Li₄Si (I4/m); r2SCAN; λ⟨ω²⟩ (r2SCAN) 198 meV²; logarithmic moment ω_log of the Eliashberg spectral function at the r2SCAN level 22.5 meV
Y₂GeSi₂ (Immm); r2SCAN; λ⟨ω²⟩ (r2SCAN) 141 meV²; logarithmic moment ω_log of the Eliashberg spectral function at the r2SCAN level 13.7 meV